Simulation summary

hydroxylated monoclinic HfO2(-111), with 2.3 terminal OH and 2.3 bridging OH per nm², surface O atom (bonded to 3 Hf, and to N of the adsorbate; 1.2 Å below the adsorbate-free surface's top heavy atom) beside intact adsorbed NH, coverage 0.76 per nm²
functional: HSE06 ΔSCF on r2SCAN+rVV10 geometries
remark: its lab check passed, but had no case like this
core-level O 1s binding energy (from the vacuum level of the adsorbate-free surface, calibrated to one measured line): 537.14 eV
core-level O 1s binding-energy shift (relative to the substrate's own line): 1.95 eV

hydroxylated hexagonal La2O3(0001), with 10.0 OH per nm², O atom (in C6H17N2OZr; bonded to H and Zr, and to La of the surface; accepting an H bond from O) of the adsorbed product of the step O-Zr(NEtMe)3* + H2O → O-Zr(NEtMe)2(OH)* + HNEtMe (earlier: Zr(NEtMe)4 binds at O-H and loses NEtMe as HNEtMe), coverage 0.83 per nm²
functional: PBEsol ΔSCF on r2SCAN+rVV10 geometries
remark: its lab check passed, but had no case like this; one of several forms of this termination; the surface is metastable, as it has a lower form; the product may have lower forms; a little less sure, as it converged slowly
core-level O 1s binding energy (from the vacuum level of the adsorbate-free surface, calibrated to one measured line): 535.05 eV

bare TiN (100) substrate, O atom (in OH; bonded to H, and to Ti of the surface) of the adsorbed product of the step H2O → OH* + H* (H2O dissociates at a bond to H), θ = 0.86 nm⁻²
functional: r2SCAN ΔSCF on r2SCAN+rVV10 geometries
remark: its lab check passed, but had no case like this; the product may have lower forms
core-level O 1s binding energy (from the Fermi level, calibrated to one measured line): 530.71 eV

hydroxylated alpha-phase Al2O3 (0001) with 15.3 × 10¹⁴ bridging OH groups per cm², surface O atom (bonded to H and 2 Al, and to Hf of the adsorbate; donating 2 H bonds to O; level with the adsorbate-free surface's top heavy atom; one of 2 alike) beside the adsorbed product of the step O-H* + Hf(NEtMe)4 → O-Hf(NEtMe)3* + HNEtMe, θ = 0.73 nm⁻²
functional: r2SCAN ΔSCF on r2SCAN+rVV10 geometries
remark: its lab check passed, but had no case like this; the product may have lower forms
core-level O 1s binding energy (from the vacuum level of the adsorbate-free surface, calibrated to one measured line): 535.71 eV
core-level O 1s binding-energy shift (relative to the substrate's own line): 1.47 eV
initial-state part of the O 1s shift (relative to the substrate's own line): 1.06 eV
final-state (screening) part of the O 1s shift (relative to the substrate's own line): 0.41 eV